DFT results

Within HSE06, without spin-orbit coupling, ZnBeO₂ (P4₁2₁2) (wavelength: 193, thickness: 1200, diameter: 40, bias: 3, gap: HSE06, bands: semilocal) is found to have a computed photodiode band gap of 4.62 eV.
Within r2SCAN, Ba₃Y₄O₉ (R3) is found to have a crystallographic density D_x of 5.55 g/cm^3, an E_compound − E_competing phases of 11 meV atom⁻¹ and an atomisation energy per atom of 6.48 eV/atom.
Within r2SCAN, YTh3In2 (Fmm2) is found to have a direction-averaged CLTE at 300 K (full QHA with r2SCAN) of 12.5 ppm/°C, a proportion of the positive part of the thermal expansion coefficient α at 300 K cancelled by phonons with Grüneisen parameter γ < 0, from the r2SCAN functional of 0.00 % and a thermal expansion mismatch (r2SCAN mean α_L over 300–1000 K vs. 8 × 10⁻⁶/K) of 4.3 ppm/°C.
Hf₆NbN₈ (Fm3̄m) was studied in r2SCAN, where its volume equals 12.0 Å³/atom.
Mg₂SiO₄ (P3̄m1) was studied in r2SCAN, where its compression modulus equals 125 GPa. Experimentally, Mg2SiO4 (orthorhombic, Pnma) has a bulk modulus of 128 GPa (polycrystal, 293 K).
Bi2PTeI (R3m) was studied in HSE06, where its computed minimum vertical gap between the valence and conduction bands equals 1.07 eV.
ZnGeTeO6 (P321) (temperature: 300) was studied in r2SCAN, where its lattice contribution to the thermal conductivity at 300 K, maximized over direction (Boltzmann equation, r2SCAN functional) equals 7.70 W/(m K), its isotopically pure average lattice thermal conductivity at 300 K (r2SCAN, BTE) equals 7.49 W/(m K), its relative weight of four-phonon processes in the scattering of heat-conducting phonons at 300 K (r2SCAN Boltzmann transport) equals 5.5 %, its phonon MFP at 50% of cumulative κ_L at 300 K from the Boltzmann transport equation with r2SCAN equals 65.2 nm, its r2SCAN-BTE κ_l ∥ a at 300 K equals 7.70 W/(m K) and its lattice thermal conductivity along the b axis at 300 K (BTE, r2SCAN) equals 7.70 W/(m K).
Within r²SCAN+rVV10, Hg₂Zn₃Se₃ (Pmm2) is found to have a magnetic moment per atom of 0.00 μ_B/atom.
La16As2O16Te3Se2 (C2/m) was studied in Meep, on r²SCAN+rVV10 with the gap of HSE06, where its wire-grid polarizer extinction ratio at 193 nm equals 45.9 dB and its WGP transmittance at 193 nm equals 27 %.
Within r2SCAN, W₉C₄ (R32) is found to have a crystallographic density D_x of 17.06 g/cm^3, an E_compound − E_competing phases of 119 meV atom⁻¹, an atomisation energy per atom of 7.85 eV/atom and a density of states at the Fermi energy of 0.39 per eV per atom.
Within r2SCAN, Ti₂MoCu (P4/nmm) is found to have a compression modulus of 149 GPa.
Cs4Fe2Ga3Cr3O16 (P-4) was studied in r²SCAN+U, where its crystallographic density D_x equals 3.86 g/cm^3 and its E_compound − E_competing phases equals 166 meV atom⁻¹.
Within Boltzmann equation in r²SCAN, ZrSn3O8 (P2/c) is found to have a Wigner coherence term as a fraction of the total lattice thermal conductivity at 300 K (r2SCAN, Boltzmann transport) of 3.00 %, a lattice thermal conductivity anisotropy ratio κ_max/κ_min at 300 K (BTE, r2SCAN) of 1.31, a smallest principal value of the lattice thermal conductivity tensor at 300 K from the Boltzmann transport equation with r²SCAN of 13.07 W/(m K), an average relative linewidth ⟨Γ/ω⟩ at 300 K from the r2SCAN phonon Boltzmann equation of 1.00 % and an average lattice thermal conductivity at 300 K from the Boltzmann transport equation with r2SCAN of 15.14 W/(m K).
K2CdSnTeSeS2 (P1) was studied in r²SCANh, where its computed minimum vertical gap between the valence and conduction bands equals 2.95 eV, its computed band gap including spin-orbit coupling equals 2.84 eV, its crystallographic density D_x equals 4.12 g/cm^3 and its E_compound − E_competing phases equals 28 meV atom⁻¹.
Within r2SCAN, TlTbF₄ (P3m1) is found to have an electronic contribution to the dielectric constant from r2SCAN of 2.80.
V2SiO5 (P-1) was studied in r2SCAN, where its computed energy band gap equals 0.73 eV.